DFT results

HSE06 gives Mo substituting for W in WCrO₄ [Cmmm] (site fraction 1/4) (remark: not the ground state) a highest spin magnetic moment among all atomic sites of 2.638 μ_B. r2SCAN gives Mn₄GeS₈ [F4̄3m] a lattice parameter along the a axis of 9.978 Å, a crystal density of 3.670 g/cm³, an average nearest-neighbor distance of 2.341 Å and a minimum interatomic distance of 2.305 Å. MS-PBEl gives the neutral As self-interstitial in Sr₅Si₂As [I4/mcm] (relative to the pure elements, supercell of 32 atoms) (remark: doubtful: it includes the strain energy of another functional's geometry) a formation energy E_f of -0.60 eV. r2SCAN+rVV10 gives a neutral Sc antisite on the Hf site (site 1 of 3) in ScHf₅N₆ [C2/m] (relative to the pure elements, supercell of 36 atoms) a formation energy E_f of -1.02 eV. r2SCAN gives As substituting for Te (6-fold site) in BaCaMnTe₃ [Cmcm] (site fraction 1/18) (remark: not the ground state) a lattice parameter along the a axis of 4.571 Å, a cell length b of 15.10 Å, a c-axis lattice parameter of 11.73 Å, a doped-site bond distance d_avg, averaged over the 6 nearest neighbours of 2.999 Å and a relative change in volume per atom of -1.811 %. r2SCAN gives a neutral vacancy on the Zr sublattice (site 5 of 5) in HfZr₅NbN₇ [R3m] (42-atom supercell) a DOS within ~0.4 eV of EF of 0.315 states/eV per atom. HSE06+D3 predicts that Sb₂SSeTe [Pm] has a lattice parameter along the a axis of 7.156 Å, a cell length b of 4.047 Å, a c-axis lattice parameter of 10.08 Å, a crystal density of 5.601 g/cm³, an average nearest-neighbor distance of 2.693 Å and a β angle of the conventional unit cell of 101.6 degrees. HSE06 gives a neutral Te vacancy in a sheet of PtTeCl2 (32-atom cell) an electron affinity of 4.64 eV. WC gives the (1 0 0) surface plane of TaNb₂Ge₂ [P4/mbm] (t_film = 3.4 Å) a DOS within ~0.2 eV of EF of 1.043 states/eV per atom. rVV10 gives BaPdCl₄ [Pbcn] (remark: doubtful: it includes the strain energy of another functional's geometry) a formation energy from the elements of -1.72 eV/atom. r2SCAN predicts that Ag₃AuIn₄O₈ [R3̄m] (remark: doubtful) has a directional harmonic mean hole mass ⟨1/mh*⟩⁻¹ of 0.810 mₑ. SCAN predicts that a neutral vacancy on the Ti sublattice (8-fold site) in Ti₅Rh₃ [P6₃/mcm] (32-atom supercell) has a DOS within ~0.4 eV of EF of 1.026 states/eV per atom.